| Compound | Symmetry | Method | Remark | Energy of mixing from Ba2In5Al3 and Ba2In5Ga3 in the P-4m2 structure [meV/atom] |
|---|---|---|---|---|
| Ba2In5Al2Ga | P-4m2 | LDA | doubtful: it includes the strain energy of another functional's geometry | -3.734 |